First-principles data

## Mg5Pt2 (P-1), neutral Mg vacancy (next to 8 Mg and 4 Pt), 28-atom cell, Pt-rich
r²SCAN results
E_f: 0.53 eV

## scandium palladium phosphide ScPdP (Pnma), (0 1 0) face, 7.6 Å thick film
MVS results
ionisation energy: 4.19 eV